Calculations on Al diffusion along the coincidence interface of Cu(111) with C-terminated 3C-SiC(-1-1-1) (13:9 heterointerface supercell, azimuthal angle 13.9°, misfit strain of -1.4% and -1.4% accommodated in SiC) with DFT (PBEsol) (remark: the same calculation in r2SCAN missed its lab check; an idealized interface) yield a relative stability of substitutional Al (energy above the lowest-energy Al state there) of 0.00 eV and an energy of the Al–vacancy complex on Cu sites above the most stable Al configuration there of 0.44 eV.